DFT results

- CoNiCu2 [P4mm]: EAM (force field) wavenumber of the lowest-lying optical phonon at the Brillouin zone centre (negative if imaginary) 132.2 1/cm
- Ge3Si [C2/m], +3% strain applied along the [001] axis: GFN1-xTB (tight binding) wavenumber of the lowest-lying optical phonon at the Brillouin zone centre (negative if imaginary) 54.70 1/cm
- ZrGeO4 [Cmmm]: rigid-ion Morse (force field) wavenumber of the lowest-lying optical phonon at the Brillouin zone centre (negative if imaginary) 137.6 1/cm
- BaSrInBiSe6 [F-43m]: MACE-MPA-0 (machine-learned potential) wavenumber of the lowest-lying optical phonon at the Brillouin zone centre (negative if imaginary) -75.99 1/cm
- ZrCoBi [F-43m]: PBE wavenumber of the lowest-lying optical phonon at the Brillouin zone centre (negative if imaginary) 170.2 1/cm, ⟨ε∞⟩ 20.85, long-wavelength index of refraction (isotropic average) 4.566, birefringence n∥ − n⊥ relative to the optic axis 0.000
- Sn2Si3 [Cm]: PBEsol wavenumber of the lowest-lying optical phonon at the Brillouin zone centre (negative if imaginary) 58.55 1/cm
- KLi2PS4 [I-42m]: MACE-MPA-0 (machine-learned potential) wavenumber of the lowest-lying optical phonon at the Brillouin zone centre (negative if imaginary) 77.30 1/cm
- In3PAs2 [I-4m2]: PBE wavenumber of the lowest-lying optical phonon at the Brillouin zone centre (negative if imaginary) 50.28 1/cm